crystal & space group & case & method & remark & result \\
\hline
zinc-blende Si0.5Ge0.5 & - & P substitutional on Si (P_Si), an ordered alloy, charge +1, atom: Ge with 1 P at 2.41 Å and 3 Si at 2.41 Å, 2.4 Å from the defect & PBEsol ΔSCF on r²SCAN geometries & such values missed their lab check; metastable, as the same atoms form a lower defect; one k-point can split like atoms by about 0.3 eV & Ge 2p core-level shift relative to the perfect crystal 0.63 eV \\
tetragonal polymorph of HfO2 (P42/nmc) with 12.5% of its cations replaced by Si so that one cation plane normal to the polar phase's a axis is filled before the adjacent one is started & - & stress-free, Hf28Si4O64 cell & HSE06 hybrid DFT & not checked against measurements; the tetragonal cell is distorted, and is tetragonal only on average & average ion-clamped dielectric constant ε∞ 4.25 \\
P63mc phase of GaN incorporating 1.2×10²¹ Sn atoms per cm³ in place of 2.78% of its Ga atoms & - & periodic array of neutral dopants, at the undoped r2SCAN lattice, no spin-orbit coupling & TASK on r²SCAN geometries & not checked against measurements & ratio of doped to pristine band group velocity at the Fermi level, with supercell folding corrected for 0.90; unfolded-band spectral weight at kF 72 %; Sn contribution to the band at the Fermi level 10 %; band weight on replaced host atom (undoped, at FS) 1.0 % \\
β-MoCl3 & - & - & rev-vdW-DF2 & open d shells are described poorly without a U; only collinear orders in a small cell were searched & net magnetisation per formula unit 0.00 μB; site magnetic moment (max.) 1.21 μB \\
La on Ta's site in a stack of amorphous Ta2O5 between TiN(001) electrodes with 5.2 more O per nm² & - & 10.3 Å from the electrode's outer plane at interface 1, in the amorphous Ta2O5, at a site bonded to 7 O, 8.6×10¹³ per cm² & LAK & one site in one model & defect charge state q at the Fermi level of the electrode -2 e; Bader charge transfer from defect to electrode, in electrons gained by the electrode -0.57; net atomic charge of La from Bader analysis 2.24 e \\
AlN(10-10), with one NH2 on each top Al and one H on each top N & - & reaction N-AlMe(OiPr)* + NH2 → N-Al(OiPr)(CH2)* + NH3 (hydrogen abstraction by a radical; following N-H* + AlMe2(OiPr) → N-AlMe(OiPr)* + CH4; the grafted Al is bonded to one N and one NH2 of the surface), 0.93 nm² cell & HSE06-D3(BJ)//r²SCAN+rVV10 & not checked against measurements & reaction barrier with respect to the adsorbed initial state 0.22 eV; barrier height measured from the separated reactants 0.03 eV; Ea,rev (from adsorbed products) 0.73 eV; overall kinetic barrier (largest E_later − E_earlier over all pairs of states, counting desorption) 0.24 eV \\
amorphous Si3N4 film surface with NH2 and NH site densities of 4.3 and 4.3 nm⁻², respectively & - & reaction N-H* + Ru(EtCp)(dmpd) → N-Ru(EtCp)* + Hdmpd (Ru(EtCp)(dmpd) = (2,4-dimethylpentadienyl)(ethylcyclopentadienyl)ruthenium) at a full inhibitor layer of acetic acid (bound by AcOH + NH2* → C2H3O2* + NH3; 4.3 per nm²), less one molecule per cell,, 1.16 nm² cell & rev-vdW-DF2//r²SCAN+rVV10 & not checked against measurements; from a constrained structure, not a true saddle; its edge-sharing tetrahedra may be unusually reactive; one patch of a glass that a learned potential made; the slab has a lower form & energy of the transition state with respect to the separated reactants 2.31 eV; reaction barrier from the adsorbed state 3.22 eV; increase in TS energy caused by the inhibitor, relative to the uninhibited surface, each at its best site 1.90 eV \\
metal-ferroelectric-metal stack of (001)-oriented P4mm PbZr0.5Ti0.5O3 and Ag(001) electrodes at zero bias & - & 17 cation planes thick, ending in (Zr,Ti)O2, ordered alloy, fcc Ag strained to fit the film, abrupt single-domain model & PBEsol on r²SCAN+rVV10 geometries & not checked against measurements; sensitive to the k-mesh; a band edge is near the Fermi level in r2SCAN+rVV10, so carriers may spill into the film & internal electric field along the film normal (positive along the polarization) -4.5 MV/cm \\
clean tungsten (110) surface & - & reaction [CH3O3S]* + HfCl4 → Cl* + [CH3O3S]HfCl3* at a full inhibitor layer of methanesulfonic acid (bound by MeSO3H → CH3SO3* + ½ H2; 6.1 per nm²), 1.48 nm² cell & optB88-vdW//r²SCAN+rVV10 & not checked against measurements; a product has no bond to the surface, and might desorb & energy of the adsorbed products relative to the separated reactants -0.38 eV \\
a-SiO2 terminated by OH at an areal density of 4.1 nm⁻² & - & band of the antisymmetric C-H stretch of CH3 bonded to N (the higher in wavenumber of 2 such; 3 modes per cell) at the reacting site before the step O-H* + O-Hf(NEtMe)3* → (O)2Hf(NEtMe)2* + HNEtMe (earlier: Hf(NEtMe)4 binds at O-H and loses NEtMe as HNEtMe), 1.5 nm² cell & r²SCAN+rVV10 & such values missed their lab check in r2SCAN+rVV10; one small patch, and a learned potential made the glass & mean harmonic wavenumber weighted by IR intensity 3086 cm-1; ν_anh (Morse estimate) 2954 cm-1; harmonic frequency ω of the deuterated analog (D for H) 2284 cm-1 \\
tetragonal Nb3Be2 & P4/mbm & - & HSE06 hybrid DFT & not checked against measurements & ρ₀λ product along a (constant mean free path approximation) 11.4 ×10⁻¹⁶ Ω m²; ρλ along the c axis at constant λ 7.80 ×10⁻¹⁶ Ω m²; ρλ averaged over directions at constant λ 9.88 ×10⁻¹⁶ Ω m² \\
porous organosilicate glass (SiCOH) with a CH3:Si ratio of 2:3 (Si27C18O45H54 model) & - & one Xe atom, at one cell's bottleneck, centred 2.45 Å from the nearest atom of the undisturbed glass, closest contact Xe to H 2.88 Å & rev-vdW-DF2 on r²SCAN+rVV10 geometries & not checked against measurements; the glass is a bond-switching model; the top is approximate, as no saddle converged & activation energy for permeation, from the gas phase to the top of the easiest path through the glass -0.05 eV; diffusion barrier (highest point on the lowest-barrier path through the glass, relative to the lowest-energy site) 0.27 eV \\
amorphous Si4O5N2 & - & one N2 molecule, at one cell's lowest site, centred 2.83 Å from the nearest atom of the undisturbed glass, closest contact N to O 2.75 Å & rev-vdW-DF2 on r²SCAN+rVV10 geometries & not checked against measurements; a learned potential made the glass & E(host + dissolved gas) − E(host) − E(free gas) -0.02 eV \\
the reaction C2H4* → 2 CH2* on Si-terminated ZrSi2(021) (axes c < a < b) & - & - & r²SCAN+rVV10//rev-vdW-DF2 & not checked against measurements & reaction energy with each species adsorbed separately -0.14 eV \\
zinc-blende GaAs & - & H-H pair (H_i–H_i), charge 0, Cs but nearly D2d symmetry, local vibrational mode: the 4th highest of 4, mainly a rattling of the whole H2 molecule & r2SCAN meta-GGA & - & Δω_harm (H → D at both defect H atoms) -177.1 cm-1; harmonic frequency ratio r = ω(H,H)/ω(D,D) for the doubly deuterated defect 1.401 \\
cubic Ni3Si & Pm-3m & interstitial O (O_i) diffusion, under 1 bar each of H2O and H2, as if the solution stayed dilute and no compound formed & r²SCAN+rVV10 + harmonic transition-state theory on rescaled r²SCAN geometries and vibrations & not checked against measurements & base-10 logarithm of the permeability in atoms per meter per second at 100 °C -35.8; base-10 logarithm of the permeability in atoms per meter per second at 400 °C -10.7; base-10 logarithm of the permeability in atoms per meter per second at 800 °C 1.1 \\